First-principles data

1. Cu2SiSe4 in I-42m: SevenNet-0 (machine-learned potential) c44 15.70 GPa, Hill-averaged Poisson ratio 0.366, longitudinal sound velocity v_l (polycrystalline) 3.204 km/s, transverse wave speed c_T in a polycrystalline solid 1.475 km/s, Debye temperature Θ_D from the average sound velocity 174.5 K
2. AsOF in P2_1, monoclinic: LDA hole conductivity effective mass (directional harmonic mean) 1.673 mₑ
3. ordered In0.4Ga0.6P in Cm, monoclinic, +2.4% strain applied along the [010] axis: GFN1-xTB (tight binding) total energy per atom referenced to zero strain 3.723 meV/atom, uniaxial stress (tension positive) 2.095 GPa
4. La2NiAlO6 in R-3, spins ferromagnetic: HSE06 magnetic moment 0.10 μB per atom